At the DFT-LDA level, a substitutional Zn impurity at the Cd site (site 5 of 6) in monoclinic Cd6Se5Te [Pm, No. 6] (1 of 12 replaced) (remark: doubtful: it includes the strain energy of another functional's geometry) shows an energy of substitution of -0.16 eV.
According to HSE06 hybrid DFT, rhombohedral MgZr3Rh4 (11-20) [R-3m, No. 166] (film thickness 4.6 Å) has a calculated VBM–CBM gap of 0.00 eV.
At the r2SCAN meta-GGA level, RuCoAg2 [P-3m1] shows an E_form of 0.40 eV per atom.
According to HSE06 hybrid DFT, tetragonal Hg2SeTe (100) [P-4m2, No. 115] (film thickness 11.2 Å) has a VBM depth below vacuum of 5.40 eV.
At the HSE06 hybrid DFT level, monoclinic Ba2CaGa2P4 [C2/m, No. 12] shows a density of 4.261 g/cm^3, a ⟨dNN⟩ of 2.613 Å, a lattice constant a of 15.68 Å, a lattice constant b of 4.032 Å, a unit cell dimension c of 7.579 Å and a conventional-cell β of 109.9 °.
At the vdW-DF-cx level, a neutral Ge-on-Sn antisite defect in rhombohedral SnGe6Si [R3, No. 146] (32 atoms/cell) shows a mean density of states in a window of roughly ±0.4 eV centred on EF of 0.171 states/eV per atom.
At the HSE06 hybrid DFT level, a neutral vacant Hg site (site 1 of 5) in triclinic MgHg5SeTe5 [P1, No. 1] (36-atom supercell, elemental reference states) (remark: doubtful: it includes the strain energy of another functional's geometry) shows a defect formation enthalpy ΔHf of 2.35 eV.
At the r2SCAN meta-GGA level, a (100) film of CuBiO3 (about 10 Å thick (on the ordered crystal's own axes), with P for the outermost Bi) (remark: doubtful: the cell isn't fully relaxed) shows a maximum site-projected spin moment of 0.673 μB.